Computed values

InSc2YN4 (Pmm2, orthorhombic), (001) plane strained biaxially by +1% by hybrid DFT (HSE06) -> computed minimum direct band gap 1.829 eV